DFT results

Calculations on CoAu5 [Cmmm] with hybrid DFT (HSE06) (remark: not the ground state) yield a density of states within about 0.2 eV of the Fermi level of 0.229 states/eV per atom, a spin polarisation near the Fermi level of -8.56 % and a largest spin moment on one atom of 2.095 μB.
With r2SCAN+SOC, we obtain for Y2N [R-3m] a density of states within about 0.2 eV of the Fermi level of 0.650 states/eV per atom and a mean Fermi velocity of 3.465 10⁵ m/s.
With LAK, we obtain for Pt2AgGa [P4/mmm] a density of states within about 0.2 eV of the Fermi level of 0.227 states/eV per atom and a mean Fermi velocity of 10.72 10⁵ m/s.
With DFT (PBEsol), we obtain for CoSn2 [I4/mcm] ([100] axis strained uniaxially by +1.2%) a density of states within about 0.2 eV of the Fermi level of 0.481 states/eV per atom, an energy relative to the unstrained cell of 1.511 meV/atom and a uniaxial stress, positive in tension of 2.330 GPa.